[DFT (PBEsol)] PdTiGe [P-62m], uniaxial [11-20] strain of +1%, laterally clamped (remark: without LO-TO splitting): ω_max(Γ) = 262 1/cm